DFT results

compound & space group & system & theory & remark & result \\
\hline
Cd3PbTa4O14 & R-3m & - & r2SCAN & - & enthalpy of formation -2.5 eV atom⁻¹ \\
Al$_{3}$Cu$_{2}$NiZrSc$_{2}$ & Amm2 & neutral antisite Zr on the Cu sublattice, calculated in a cell of 36 atoms & r2SCAN & - & mean outward relaxation of the nearest neighbours around the defect 0.090 Å; max. displacement of host atoms 0.163 Å \\
CdPb$_{2}$Se$_{3}$ & Immm & - & r2SCAN & - & mean atomic volume 27 Å³ per atom \\
2H-MoTe2 & P63/mmc & Li substituting for Mo, 1 in 8 & LDA & doubtful: the moment doesn't fit the electron count, so bands are partly filled on this k-mesh & cell spin magnetic moment 1.369 μ_B; maximum spin magnetic moment on a single atom 0.283 μ_B \\
scheelite VGdO$_{4}$ & - & (001) facet, 5.6 Å thick film & HSE12s & - & magnetic moment per atom 1.2 μB per atom \\
PdNaKS$_{2}$ & Cmc2$_{1}$ & (010) facet, 22.0 Å thick film & PBEsol & - & ionization potential 3.6 eV \\
Rh$_{2}$BaSb & R-3m & (10-10) facet, 3.9 Å thick film & r2SCAN & doubtful: the average over energy may be far from the value at the Fermi level itself, and can even change the other way & density of states N(E) averaged over approximately E$_{F}$ ± 0.2 eV 0.462 states/eV per atom \\
SiP & - & substitutional Ge on the Si site in a sheet, 1 out of 32 & r2SCAN+rVV10 & - & ionization potential 6.2 eV \\
Bi$_{2}$Mn$_{2}$Ra & I4/mmm & - & r2SCAN & doubtful: the average over energy may be far from the value at the Fermi level itself, and can even change the other way & density of states N(E) averaged over approximately E$_{F}$ ± 0.4 eV 0.066 states/eV per atom \\
GaTi$_{6}$C & R-3 & (11-20) facet, 11.6 Å thick film & LDA & - & work function 3.4 eV \\
Ti$_{2}$V$_{2}$O$_{7}$ & P-1 & (010) facet, 5.0 Å thick film & r2SCAN & - & ionization potential 5.0 eV \\
Co$_{5}$Fe$_{2}$Ge & Pbam & substitutional Al on the Ge site, 1 out of 4 & PBEsol & doubtful: it relaxed to a cell whose proportions differ from the given one's by over 8% & ΔE$_{sub}$ -0.2 eV \\
Bi$_{2}$Y$_{2}$Ba$_{2}$S & I4/mmm & - & r2SCAN & - & enthalpy of formation -1.4 eV atom⁻¹ \\
Zr$_{4}$Mg$_{5}$ & I4/mmm & (101) facet, 7.6 Å thick film & HSE06 & doubtful: it includes the strain energy of another functional's geometry & surface formation energy 1.4 J/m2 \\
CoHfSi & Pnma & neutral antisite Si on the Hf sublattice, calculated in a cell of 24 atoms & r2SCAN-L & - & density of states N(E) averaged over approximately E$_{F}$ ± 0.4 eV 0.667 states/eV per atom \\
elpasolite ErNaRb$_{2}$F$_{6}$ & - & - & HISS & - & calculated energy gap between occupied and unoccupied states 8.100 eV; maximum spin magnetic moment on a single atom 2.950 μ_B \\